| formula | space group | system | theory | work function [eV] |
|---|---|---|---|---|
| Zr3Si | P42/n | (211) surface | DFT (r2SCAN) | 3.97 |
| Ca2MgPd2 | Immm | (112) surface | DFT (PBEsol) | 3.28 |
| Ta5N6 (0001) | P63/mcm | - | DFT (r2SCAN) | 3.80 |
| PrZn2P2 (10-13) | P-3m1 | - | DFT (r2SCAN) | 3.85 |
| HfTa2 (10-10) | P63/mmc | - | DFT (r2SCAN) | 3.96 |
| Zr2Zn (105) | I4/mmm | - | DFT (r2SCAN) | 3.78 |
| AlTi2O5 (20-3) | C2/m | - | DFT (r2SCAN) | 3.61 |
| V5AlC2 (001) | Immm | - | DFT (r2SCAN) | 4.46 |
| Mn2Fe3 (311) | C2/c | - | DFT (r2SCAN) | 4.08 |
| Y12Ni6Cd | Im-3 | (110) surface | DFT (r2SCAN) | 3.38 |
| ScVSi | P4/nmm | (001) surface | DFT (PBEsol) | 2.88 |
| ScRh4In3 (114) | I4/mmm | - | r²SCAN+rVV10 | 4.54 |